Simulation summary

Compound & Symmetry & System & Theory & Result \\
\hline
Hf3BN2 & Immm & (101) surface, sites: 2 & the study of adsorption in the RPA (on RPBE's orbitals and structures) & RPA energy of CO bound to a single surface atom minus that at its lowest-energy other site 0.14 eV \\
ScMg2Rh3 & P-3m1 & (11-20) surface & the study of adsorption in the RPA (on RPBE's orbitals and structures) & RPA energy of CO bound to a single surface atom minus that at its lowest-energy other site -0.21 eV \\
Al$_{2}$PdNi & P4/mmm, No. 123 & (102) facet, sites: 2 & the study of adsorption in the RPA (on RPBE's orbitals and structures) & RPA energy of CO bound to a single surface atom minus that at its lowest-energy other site -0.39 eV \\
Ni3Al2Si3 & R3m & (0001) surface & the study of adsorption in the RPA (on RPBE's orbitals and structures) & RPA energy of CO bound to a single surface atom minus that at its lowest-energy other site -0.16 eV \\
RuPt & P4/nmm & (001) surface & the study of adsorption in the RPA (on RPBE's orbitals and structures) & RPA energy of CO bound to a single surface atom minus that at its lowest-energy other site 0.01 eV; random-phase approximation (RPA) energy of atop-bound H minus that at its lowest-energy alternative site 0.17 eV \\
Sn$_{2}$ZnNi$_{2}$ & P$\bar{3}$m1, No. 164 & (11$\bar{2}$0) facet, sites: 2 & the study of adsorption in the RPA (on RPBE's orbitals and structures) & RPA energy of CO bound to a single surface atom minus that at its lowest-energy other site -0.63 eV \\
ZnRhTi & P$\bar{3}$m1, No. 164 & (11$\bar{2}$0) facet & the study of adsorption in the RPA (on RPBE's orbitals and structures) & RPA energy of CO bound to a single surface atom minus that at its lowest-energy other site 0.52 eV \\
OsPtAg & R-3m & (0001) surface, sites: 2 & the study of adsorption in the RPA (on RPBE's orbitals and structures) & RPA energy of CO bound to a single surface atom minus that at its lowest-energy other site -0.21 eV \\
Ga$_{2}$TaTi$_{2}$C$_{2}$ & P$\bar{3}$m1, No. 164 & (0001) facet, sites: 2 & the study of adsorption in the RPA (on RPBE's orbitals and structures) & RPA energy of CO bound to a single surface atom minus that at its lowest-energy other site -0.18 eV \\
RhInSn & Fmmm & (100) surface, sites: 2 & the study of adsorption in the RPA (on RPBE's orbitals and structures) & RPA energy of CO bound to a single surface atom minus that at its lowest-energy other site -0.22 eV \\